Simulation summary

Within GLLB-SC, Ba2HfO4 (I4/mmm) is found to have a theoretical band-gap energy of 6.4 eV. Ga2Al2SbAs3 (Fmm2, No. 42) was studied in PBEsol, where its mean atomic volume equals 24 Å^3/atom.